Calculated properties

1. Cs2SrZn2S4 [C2/m]: LDA (remark: doubtful: it includes the strain energy of another functional's geometry) formation energy -1.36 eV per atom
2. Co₄Rh [I4/m], biaxial ε∥ = -1%, (001) plane: r²SCAN strain normal to the (001) plane 1.341 %